compound	space group	theory	D(E_F) [per eV per atom]
YRh₂Si₂	#139	r2SCAN	0.45
SrCoGe	#129	r2SCAN+rVV10	0.55
Zr₄Rh₇Ge₆	#229	r2SCAN	0.31
La2Rh6P	Fm-3m	r2SCAN	0.92
LaNi₃In₂	#189	r2SCAN	0.82
ScIrCuSi₂	#119	r2SCAN	0.59
LaPd2O4	I41/a	r2SCAN	0.54
MnScSe3	R-3	r2SCAN	0.37
W₂OsB₂	#58	r2SCAN	0.48
NbCo₄Ni	#216	r2SCAN	1.18
Ti₂WPt	#123	r2SCAN	0.65
Sc₃Rh₂Ga	#123	r2SCAN	0.40
Hf₂AuC	#63	r2SCAN	0.50
BaTaS₃	#194	r2SCAN	0.23
Y4SnBiN	Cmcm	r2SCAN+rVV10	0.41
Ca4Pd2N	I4/mmm	r2SCAN	0.48
SrAcGa₃	#63	r2SCAN	0.54
Mg₈Ir₂Pd	#71	r2SCAN	0.40
Y₂RuSi	#11	r2SCAN	0.58
Hf5CN4	R-3m	r2SCAN	0.27
ScPd3Au4	Immm	r2SCAN	0.40
BaAg₆In₆	#71	r2SCAN	0.31
Sc3ZrIr	C2/m	r2SCAN	0.92
Nb₂VRu₃	#123	r2SCAN	0.96
LiAg2ZnCl6	P1	r2SCAN	0.31
LaZrAs₂	#166	r2SCAN	0.44
Y₃GeSe₂	#164	r2SCAN	0.28
Sc₂TaRh₉	#123	r2SCAN	0.84
LaNi₂	#12	r2SCAN	0.80
Zr₅Ru₁₉P₁₂	#189	r2SCAN	0.46
ScFe₆P₄	#187	r2SCAN	0.52
Mn₄GeSe₈	#216	r2SCAN	0.35